We ran PBEsol on Fe3Ni4Pd (Cmmm, No. 65) and found that its mixing enthalpy with respect to Cmmm Fe3Pd5 and Cmmm Fe3Ni5 is 17.88 meV per atom.